First-principles data

Calculations on a single W adatom on Pd-substituted Ru(0001) (Pd in 1/4 of the top layer) with transition-state theory on RPBE with r2SCAN+rVV10's prefactor (remark: not checked against measurements; the added element's arrangement is assumed) yield an adatom hop rate per path along the easy diffusion direction at 25 °C of 2.1e-16 s⁻¹, an adatom hop rate per path along the easy diffusion direction at 100 °C of 9.2e-11 s⁻¹, an adatom hop rate per path along the easy diffusion direction at 250 °C of 0.00025 s⁻¹ and an adatom hop rate per path along the easy diffusion direction at 400 °C of 0.89 s⁻¹.